First-principles data

formula & space group & case & functional & result & measured \\
\hline
AcCl4La3O4 & Pmm2 & - & PBEsol, at the ground state's structure & estimated depth of Ce³⁺'s 5d level below the conduction band -0.17 eV & - \\
HgCd4S5 & R3m & (11-20) surface & r2SCAN+rVV10 & ionization potential 6.08 eV & - \\
AgKO & I4/mmm & - & HSE06 & calculated band gap 2.94 eV & - \\
S12Ti7 & P-1 & - & r²SCAN & density 3.39 g/cm³; energy above competing phases -1 meV/atom; cohesive energy 5.17 eV/atom; states at Fermi level 0.44 per eV per atom & - \\
Ge5Mn12 & R32 & (10-10) slab & r²SCAN & adsorption energy of H by r2SCAN -0.76 eV; adsorption energy of N by r2SCAN -1.52 eV; adsorption energy of H less that of N by r2SCAN 0.761 eV & - \\
pyrite-type MgSe2 & - & - & HSE06 & calculated least direct gap 2.83 eV & - \\
Bi4Ti3O12 & Cc & - & r²SCAN & net moment 0.00 μB per atom & - \\
B3O6Sb & C2 & - & r2SCAN+rVV10 & bulk modulus 63 GPa & - \\
AlBa2Te5Y & Cmc2_1 & - & r2SCAN+rVV10 & energy of formation -1.60 eV per atom & - \\
HgITe & C2/m & (100) slab & r2SCAN+rVV10 & semilocal electron affinity 4.48 eV; semilocal ionisation energy 5.36 eV & - \\
HfSnTe4 & Cmc2_1 & - & rev-vdW-DF2 & volume 31.4 Å³ per atom & - \\
Ti5VC5 & C2/m & temperature: 1600 & PET-MAD, by classical dynamics & mean linear thermal expansion from 300 K to 1600 K in dynamics under a universal potential 7.6 10⁻⁶/K & - \\
AlMn2V & Fm-3m & - & r²SCAN & density 5.62 g/cm³; energy above competing phases -32 meV/atom; cohesive energy 4.04 eV/atom; states at Fermi level 0.42 per eV per atom & - \\
wurtzite GaN & P63mc & interstitial Ag & the study of a defect in DD-RSH-CAM (with r2SCAN's lattice and size correction) & defect's deepest level by DD-RSH-CAM, from the nearer band edge 0.77 eV & - \\
Mg2GeN2 & P42/mbc & (001) surface & PBEsol & ionization potential 4.02 eV & - \\
chalcopyrite P2SiZn & I-42d & - & DD-r2SCANH with spin-orbit coupling & calculated band gap 2.08 eV & band gap = 2.17 eV (chalcopyrite) \\
PrInO3 & Pnma & (001) surface & r2SCAN+rVV10 & surface energy 1.54 J/m² & - \\
Ni4SiZn3 & P4/mmm & - & r²SCAN & volume 11.4 Å³ per atom & - \\
ordered Zr0.875Ti0.125O2 & P1 & - & r²SCAN & shear modulus 84 GPa; Young's modulus 209 GPa & - \\
Ac3P2S & Immm & (010) surface & r²SCAN & work function 2.27 eV & - \\
FeMg3O4 & Pm-3m & - & r2SCAN+U & energy of formation -2.63 eV per atom & - \\
calciotantite (CaO11Ta4) & - & Ge_Ta defect & the study of a defect (r2SCAN, against HSE06's band edges) & defect's formation energy in mid-gap, under the growth that favours it 0.61 eV & - \\
CFO3Rb3 & R-3c & - & HSE06 & calculated band gap 5.39 eV & - \\
InGaO2 & R-3m & - & r²SCAN & energy of formation -1.64 eV per atom & - \\